Computed values

MACE-MPA-0 (machine-learned potential) gives the strontium magnesium sulfide SrMgS2 (space group P4/mmm, no. 123) a bulk modulus B_0 of 56 GPa. GGA-PBE gives the titanium niobium silicide TiNbSi4 (space group F222, no. 22) (uniaxial strain ∥ [100]: -0.8%) a N(E) within ~0.2 eV of E_F of 0.268 states/eV per atom, an energy difference ΔE with respect to the unstrained lattice of 0.957 meV per atom and a σ_uniaxial (tensile > 0) of -2.745 GPa. revPBE gives PdCrO2 (space group C2/m) a magnetic moment of 0.00 μB/atom. SCAN gives SbAgSn2Bi2 (space group P-6m2, no. 187) (remark: doubtful: the k-mesh, or the interpolation on it, may be too coarse) a N(E) within ~0.2 eV of E_F of 0.464 states/eV per atom.